Formula; Space group; Case; Functional; Result
AlB2-type vanadium diboride; #191; Mo(V) center, 1 out of 8; SCAN; average DOS within approximately ±0.4 eV of the Fermi level 0.363 states/eV per atom
Pt₃In₂; #194; -; r2SCAN+rVV10; average DOS within approximately ±0.4 eV of the Fermi level 0.216 states/eV per atom
Sc₄InS₂; #11; I(S) center, 1 out of 8; SCAN+rVV10; average DOS within approximately ±0.4 eV of the Fermi level 0.628 states/eV per atom
Ba₃La₆Co₂Cu; #162; -; AM05; average DOS within approximately ±0.4 eV of the Fermi level 1.218 states/eV per atom
Y₆ZnTe₂; #189; S(Te) center, 1 out of 6; BEEF-vdW; average DOS within approximately ±0.4 eV of the Fermi level 1.246 states/eV per atom
ZnIr₂Sn₂; #164; Cᵢ× center, periodic cell with 30 atoms; PBEsol; average DOS within approximately ±0.4 eV of the Fermi level 0.314 states/eV per atom
La₈Bi₂SbAs₃Te₂; #2; -; PBEsol; "average DOS within approximately ±0.4 eV of the Fermi level 0.328 states/eV per atom; enthalpy of mixing ΔH_mix from the P1̄ end members La₄BiAs₂Te and La₄BiSb₂Te 16.04 meV atom⁻¹"
In3Au2Sb3P2; C2/m; -; PBEsol; average DOS within approximately ±0.4 eV of the Fermi level 0.460 states/eV per atom